reaction MoCp(CO)2(NO)* → Mo(CO)2(NO)* + (Cp)* on Mo(110) precovered with 4.6 NH per nm², supercell area of 1.75 nm²; harmonic transition-state theory on optB88-vdW//rev-vdW-DF2 (remark: the same calculation in rev-vdW-DF2 missed its lab check on clean surfaces' barriers; the barrier may be far too high, as the path may not begin at the reactant's lowest pose; DFT didn't follow the whole path; may be too fast, as any rise to the separated fragments isn't counted); log10(sr) at 300 °C, with sr the reactive sticking coefficient without blocking by the layer: 0.0